{"formula": "the gas-phase insertion W(CH3)6 + SiCl2 → W(SiCl2CH3)(CH3)5", "xc": "ωB97X-D3(BJ)", "W-C distance (reacting bond in the first reactant) [Å]": 2.13, "W-C Mayer bond order (reacting bond in the first reactant)": 1.09, "Hirshfeld charge on the W in the first reactant [e]": 0.64}
{"formula": "pre-reaction complex of the gas-phase protolysis W(CH3)4(NH2)2 + NH3 → W(CH3)3(NH2)3 + CH4", "case": "singlet state", "xc": "ωB97X-D3(BJ)", "W-C distance (bond that the reaction breaks) [Å]": 2.23, "W-C Mayer bond order (bond that the reaction breaks)": 0.96, "H-N distance (bond that the reaction breaks) [Å]": 1.01, "H-N Mayer bond order (bond that the reaction breaks)": 0.95, "W-N distance (bond that the reaction forms) [Å]": 2.33, "W-N Mayer bond order (bond that the reaction forms)": 0.49}
{"formula": "vapor-phase conversion of WBr5 and Al(CH3)3 into W(CH3)Br4 and Al(CH3)2Br by exchange of ligands", "xc": "ωB97X-D3(BJ)", "W-C distance (new bond in the first product) [Å]": 2.09, "W-C Mayer bond order (new bond in the first product)": 1.12, "Hirshfeld charge on the W in the first product [e]": 0.44, "Al-Br distance (new bond in the second product) [Å]": 2.27, "Al-Br Mayer bond order (new bond in the second product)": 1.12, "Hirshfeld charge on the Al in the second product [e]": 0.55}